Compound  Space group  Case  Functional  Remark  Result
amorphous In-Zn oxide (In:Zn = 1:2)  -  Zn atom (bonded to 4 O at 1.88 to 2.07 Å), defect-free, quenched sample 4  r2SCAN with semicore states  such values missed their lab check; a learned potential made the glass  quadrupole coupling C_Q of ⁶⁷Zn 32.5 MHz
B1 MgO  -  B–F complex (BMg–FO), charge -1, C1 but nearly Cs symmetry, local vibrational mode: the only one, mainly a stretch of O-B  PBEsol at r2SCAN's lattice  its lab check passed, but had no case like this  harmonic wavenumber 988 cm-1
gaseous ZnMe(OMe)  -  name: methoxo(methyl)zinc  binary-encounter-Bethe (BEB) theory on G0W0 levels//ωB97X-D3(BJ)  not checked against measurements  total electron-impact ionization cross section at 70 eV 10.9 Å²; total electron-impact ionization cross section at 100 eV 11.0 Å²; total electron-impact ionization cross section at 200 eV 9.37 Å²; total electron-impact ionization cross section at 500 eV 6.01 Å²; total electron-impact ionization cross section at 1000 eV 3.82 Å²
amorphous MgAl2O4  -  one Ne atom, at one cell's bottleneck, in a ring of 4 Al, 1 Mg and 5 O atoms, centred 1.38 Å from the nearest atom of the undisturbed glass, closest contact Ne to O 2.18 Å  transition-state theory on r2SCAN+rVV10  not checked against measurements; a learned potential made the glass; bonds of the glass change; uncertain by an order of magnitude or more; a real film may be far more permeable  log10 of the permeability in mol/(m s Pa) (that cell's, dilute gas, 25 °C) -59.1; log10 of the permeability in mol/(m s Pa) (that cell's, dilute gas, 200 °C) -42.5; log10 of the permeability in mol/(m s Pa) (that cell's, dilute gas, 400 °C) -34.1
surface reaction SiCl3I_ads → SiCl3_ads + I_ads on Ti5Si3(0001), Si/Ti termination  -  -  RPBE//rev-vdW-DF2  the program warned about an electronic state; it probably has a faster way to split  activation barrier from the adsorbed reactant 0.28 eV; energy of the transition state relative to the gas-phase reactant -0.83 eV
gaseous Fe(chd)(CO)3  -  name: tricarbonyl(1,3-cyclohexadiene)iron  ωB97X-D3(BJ)  -  zero-point energy 4.178 eV
hydroxylated m-ZrO2(-111) at a bridging OH coverage of 4.5 nm⁻²  -  surface O atom (bonded to 3 Zr, and to Hf of the adsorbate; 1.1 Å below the adsorbate-free surface's top heavy atom; one of 2 alike) beside the adsorbed product of the step O-H* + O-Hf(NMe2)3* → (O)2Hf(NMe2)2* + HNMe2 (earlier: Hf(NMe2)4 binds at O-H and loses NMe2 as HNMe2), coverage 0.75 per nm²  r2SCAN+rVV10  the product may have lower forms  shortest bond length O-Zr 2.13 Å; longest bond length O-Zr 2.34 Å; bond length O-Hf (to the adsorbate) 2.47 Å
CH3-capped (101) facet of SiO2 in the α-cristobalite phase with 4.9 Si–CH3 bonds per nm²  -  C atom (in CHF2; bonded to H and 2 F, and to C of the surface) of reacted CF2 (turned into CHF2 (with H from the slab, on C)), coverage 0.61 per nm²  PBEsol ΔSCF on r2SCAN+rVV10 geometries  its lab check passed, but had no case like this; other products may be lower  core-level C 1s binding energy (from the vacuum level of the adsorbate-free surface, calibrated to one measured line) 294.44 eV
HI/Si-terminated NbSi2(10-12) with an I precoverage of 5.2 nm⁻²  -  1.53 nm² cell  RPBE//rev-vdW-DF2  the same calculation in rev-vdW-DF2 missed its lab check on clean surfaces  adsorption energy (negative if bound) 0.03 eV; change in adsorption energy from the clean surface (positive if weaker) -0.07 eV
wurtzite AlN  P63mc  Y on Al's site next to a vacancy of N, charge +3, atom: N with 3 Al at 1.87 to 1.88 Å and 1 Y at 2.14 Å, 2.1 Å from the defect  PBEsol ΔSCF on r2SCAN geometries  such values missed their lab check  core-level N 1s binding-energy shift (relative to the perfect crystal) 0.86 eV
cubic Mo  Im-3m, No. 229  random substitution of molybdenum by chromium, 6.0 per 100 lattice sites, begun with parallel moments  r2SCAN on PBEsol geometries  some moments ended antiparallel, which may not be the lowest order; this functional tends to overestimate metals' moments  mean size of an atom's magnetic moment 0.03 μB; largest size of an atom's magnetic moment 0.67 μB
Mo at the symmetric Σ5 (310)[001] tilt GB in W (bcc)  -  substituting for W, 6.3 solute atoms per nm²  PBEsol with spin–orbit coupling + Landauer transport  the same calculation in r2SCAN missed its lab check on pure metals' clean boundaries; may not be converged  specific resistance added to the clean boundary's -0.080 fΩ m²; specific resistance 1.16 fΩ m²; mean electron reflection probability 48.4 %; Landauer conductance per area 0.4162 ×10¹⁵ S/m²
gaseous Ta(CF3)F4  -  name: tetrafluoro(trifluoromethyl)tantalum  ωB97M-V//ωB97X-D3(BJ)  not checked against measurements; probably too low, as the hole spreads too widely  vertical ionization energy 12.08 eV
MoSi2(110)/w-Al0.86B0.14N(0001)/MoSi2(110) heterostructure under short-circuit boundary conditions  -  8 cation planes thick, ordered alloy with zigzag chains of the rarer cation, tetragonal MoSi2 strained to fit the film, abrupt single-domain model  PBEsol on r2SCAN+rVV10 geometries  the same calculation in r2SCAN+rVV10 missed its lab check; an electrode reconstructed; includes any change in the interface's bonding  change in the electron barrier on polarization switching (pointing away from the electrode minus toward it) 0.32 eV
isolated system of one neutral hafnium atom and one neutral thallium atom  -  lowest electronic state found, classical scattering by the repulsive part of the potential, by centre-of-mass energy  scalar-relativistic MP2  not checked against measurements; less sure, as one determinant describes the pair poorly  momentum-transfer cross section (at 100 eV) 5.80 Å²; momentum-transfer cross section (at 300 eV) 3.77 Å²
cubic NbC  Fm-3m, No. 225  in tension along [110], other stresses relaxed  r²SCAN  past the first instability in r2SCAN  true tensile stress (at 25% tensile strain) 52.5 GPa; true tensile stress (at 27.5% tensile strain) 54.7 GPa; true tensile stress (at 30% tensile strain) 56.5 GPa; true tensile stress (at 32.5% tensile strain) 57.8 GPa; true tensile stress (at 35% tensile strain) 58.8 GPa; true tensile stress (at 37.5% tensile strain) 59.5 GPa
interfacial Zn in the Rh(111)/Al2O3(0001) coincidence interface (alpha polymorph of Al2O3, Al-terminated)  -  substituting on the most compressed Rh site, one solute atom per 0.75 nm², matched at 3:1 surface cells, rotated by 30°, Al2O3 strained by -2.2% and -2.2%  r²SCAN  not checked against measurements; an idealized interface, with no sites tried inside the Al2O3; the cell's two interfaces act on each other across the thin layer; the host has moments that may be an artifact  segregation energy from a substitutional site in bulk Rh (negative if bound) -0.19 eV
Cl_i in a-In-Ga-Zn-O (In:Ga:Zn = 4:2:3)  -  at a site where it rests at charge -1 as a chloride ion, with Cl bonded to Zn at 2.62 Å, In at 2.71 Å, Zn at 2.78 Å, In at 2.82 Å, In at 2.82 Å, Fermi level at the conduction band minimum, against ½Cl2  HISS  a learned potential made the glass; not checked against measurements; one site in one model; includes a lasting rearrangement of the glass  formation energy (charge -1) -2.08 eV
Ga-terminated GaAs(001)/Al2O3 heterostructure  -  Ga atom (bonded to 1 O at 1.85 Å and 2 As at 2.35 to 2.40 Å; 0.0 Å from the defect's centre; 1.1 Å into the GaAs from the interface) at a Ga dangling bond (backed by two As and one O) (charge +1; 1.1 Å into the GaAs from the interface) in a stack  HSE06 ΔSCF  atoms' shifts narrowly missed their lab check; one small model of the interface  core-level Ga 2p binding-energy shift (relative to the mean line inside the GaAs without the defect) 1.02 eV
bulk solid HfF4  C2/c  etch reaction HfF4(s) + 4 CH3COOH(g) → Hf(CH3COO)4(g) + 4 HF(g)  RPBE//r2SCAN+rVV10  only r2SCAN+rVV10 has a lab check's verdict  overall reaction energy per atom removed 1.89 eV
amorphous In-Ga oxide (In:Ga = 1:5)  -  O atom (bonded to 1 In and 2 Ga; 2.97 Å from the defect) at an O vacancy holding one H (charge -1; as H on metal; the missing O was bonded to 3 Ga; nearest metals Ga at 1.4 Å, Ga at 1.9 Å, Ga at 2.0 Å, Ga at 3.2 Å and Ga at 3.5 Å)  r²SCAN  not checked against measurements; a learned potential made the glass; metals trap two of the electrons, and in HSE06 such forms are almost never as stable as charge +1; without the cell's charged background, about 0.2 eV higher per unit of positive charge; with the core hole its sign may differ  initial-state O 1s binding-energy shift (relative to its element's mean in the defect-free film) -0.12 eV; initial-state O 1s binding-energy shift (relative to the same atom without the defect) 0.00 eV
Si3N4(0001) (β phase, OH: 6.0 nm⁻², NH: 6.0 nm⁻²)  -  surface N atom (bonded to 2 H and 2 Si; donating an H bond to F, donating 2 H bonds to O; 1.3 Å below the adsorbate-free surface's top heavy atom) beside intact adsorbed MoF6, coverage 0.67 per nm²  HSE06 ΔSCF on r2SCAN+rVV10 geometries  its lab check passed, but had no case like this; the surface is metastable, as it has a lower form; a bond of the surface opens  core-level N 1s binding energy (from the vacuum level of the adsorbate-free surface, calibrated to one measured line) 405.81 eV; core-level N 1s binding-energy shift (relative to the substrate's own line) 2.90 eV
planar-constrained hexagonal h-GaN with 8.33% of the cations replaced by Ca and 8.33% by Sn  -  stress-free, one quasi-random Ga40Ca4Sn4N48 cell  HSE06 on r2SCAN+rVV10 geometries  not checked against measurements  highest filled level relative to the wurtzite phase's (aligned at the anions) 0.41 eV; lowest empty level relative to the wurtzite phase's (aligned at the anions) 0.05 eV
monoclinic HfO2  -  Sc–Li complex (Sc_Hf–Li_i), charge +1, spin 1/2, about C1 symmetry, nucleus: Li with 5 O at 1.83 to 2.14 Å, 1 Sc at 2.43 Å and 2 Hf at 2.66 to 2.81 Å, part of the defect, 2.14 Å from the atom with the most spin  HSE  -  principal ⁷Li hyperfine value (smallest in size) 0.71 MHz; principal ⁷Li hyperfine value (middle in size) -5.28 MHz; principal ⁷Li hyperfine value (largest in size) -6.25 MHz
outward diffusion of H at the Pt(111) surface  -  the most weakly bound atom of an adsorbed layer of 10.6 H atoms/nm² (5 per cell), with the others left on the surface, from its most stable site 2.15 to 4.3 Å deep to that up to 2.15 Å deep  rev-vdW-DF2  not checked against measurements  overall barrier (without zero-point energy) 0.07 eV; zero-point correction to the barrier -0.01 eV; rate prefactor (300 °C) 9.5e+12 s⁻¹
amorphous In-Ga-Zn-O (In:Ga:Zn = 1:4:1)  -  O atom (of a hydroxyl; neighbours Ga at 2.02 Å (which has 5 O), Zn at 2.04 Å (3 O), In at 2.29 Å (6 O); H at 0.974 Å; 0.97 Å from the defect) at interstitial H (charge -1; as a hydroxyl; nearest metals Zn at 2.3 Å, Ga at 2.3 Å, In at 2.5 Å, Ga at 2.8 Å and Ga at 3.0 Å)  r²SCAN  such values missed their lab check; a learned potential made the glass; metals trap two of the electrons, and in HSE06 such forms are almost never as stable as charge +1  quadrupole coupling C_Q of ¹⁷O -5.22 MHz; field-gradient asymmetry η 0.17
pristine TiN(100)  -  B atom (bonded to 3 H, and to N and 2 Ti of the surface) of intact adsorbed BH3, coverage 0.86 per nm²  PBEsol ΔSCF on r2SCAN+rVV10 geometries  its lab check passed, but had no case like this  core-level B 1s binding energy (from the Fermi level, calibrated to one measured line) 190.12 eV
W72B18N10 with an amorphous structure  -  melt-quenched  GGA-PBEsol  a learned potential made the glass  density 17.2 g/cm³
extra Rh atom in amorphous phosphosilicate with eight Si per P  -  mean over cells' lowest sites  r²SCAN  not checked against measurements; the glass is a bond-switching model  transition level above valence band (+2/+1) 0.84 eV; transition level above valence band (+1/0) 2.98 eV; transition level above valence band (0/-1) 3.93 eV
amorphous gallium zinc oxide with an atomic Ga:Zn ratio of 1:1  -  Zn atom (bonded to 5 O; 2.57 Å from the defect) at an O vacancy holding two H (charge +2; as one H on metal and a hydroxyl; the missing O was bonded to 2 Ga and 1 Zn; nearest metals Ga at 1.5 Å, Zn at 2.4 Å, Ga at 2.5 Å, Zn at 3.1 Å and Zn at 3.3 Å)  LAK on r2SCAN geometries  such values missed their lab check; a learned potential made the glass  quadrupole coupling C_Q of ⁶⁷Zn 18.5 MHz
praseodymium-doped Hf0.5Zr0.5O2 in the polar Pca2_1 phase, Pr on 6.25% of cation sites with compensating V_O on 1.56% of O sites  -  stress-free, one quasi-random Hf15Zr15Pr2O63 cell, uniform polarization reversal with oxygen crossing the cation planes, through Pbcm  HSE06 on r2SCAN+rVV10 geometries  not checked against measurements  switching barrier 165.1 meV per formula unit
hydroxylated α-Al2O3(0001), with 15.3 bridging OH per nm²  -  surface O atom (bonded to H and 2 Al, and to In of the adsorbate; 0.1 Å above the adsorbate-free surface's top heavy atom) beside the adsorbed product of the step O-H* + O-InMe2* → (O)2InMe* + CH4 (earlier: InMe3 binds at O-H and loses Me as CH4), coverage 0.73 per nm²  PBEsol ΔSCF on r2SCAN+rVV10 geometries  its lab check passed, but had no case like this; the product may have lower forms  core-level O 1s binding energy (from the vacuum level of the adsorbate-free surface, calibrated to one measured line) 536.42 eV; core-level O 1s binding-energy shift (relative to the substrate's own line) 2.08 eV